With RPBE, we obtain for TiTaO4 (space group P-4m2) (at 12 GPa) a calculated band gap of 0.00 eV.
With DFT (PBE), we obtain for orthorhombic NbTaN₂ (space group Imm2) (ε_[001] = +1%, uniaxial) a volume of 11.0 Å³/atom.
Calculations on InGaBi2 (space group R3m) (on the lattice of InGaSb2) with DFT (LDA) yield a density of states within about 0.2 eV of the Fermi level of 0.083 states/eV per atom.
Calculations on monoclinic Pt₂SSe₃ (space group Cm) ((100)-plane biaxial strain: -0.8%) with DFT (LDA) yield an energy relative to the unstrained cell of 1.352 meV/atom and a mean in-plane stress, positive in tension of -1.430 GPa.